Computed values

We ran PBE on monoclinic RuCoNiGe6 (C2/c, #15) and found that its calculated band gap is 0.00 eV.

We ran GW (G0W0@PBE) on trigonal InAlN2 (P3m1, #156) and found that its calculated band gap is 1.90 eV. In experiments on Al0.5In0.5N (alloy, wurtzite, P63mc), the optical gap is 2.56 eV (film, sputtered on sapphire, degenerate n-type 10^20-10^21 cm-3, Burstein-Moss shifted).